DFT results

ordered Mg0.8Zn0.2Se (#160), anion: Se
functional: r2SCAN
reaction energy for hydrolysis to H2Se: -0.43 eV per H₂O